Computed values

1. CoNiGeSi (P4mm), biaxial ε∥ = +1.5%, (100) plane: PET-OMat-S (machine-learned potential) volume 12.3 Å³/atom
2. PbPdCo2O4 (P2/m), -1.5% uniaxial strain along [010]: PBEsol volume 11.2 Å³/atom
3. In3N2As (Imm2): MACE-MPA-0 (machine-learned potential) volume 19.5 Å³/atom
4. Mg3ZnO4 (Cmmm): MACE-MPA-0 (machine-learned potential) volume 9.8 Å³/atom